DFT results

Task: estimate the r2SCAN result for substitutional lutetium on the ruthenium site (site 1 of 2) in nine-layer rhombohedral BaRuO$_{3}$ (site fraction 1/6).
Answer: a 5.778 Å, cell parameter along the c axis 22.11 Å, mean dopant–neighbour distance over the 6 closest atoms 2.180 Å and volume change per atom 3.549 %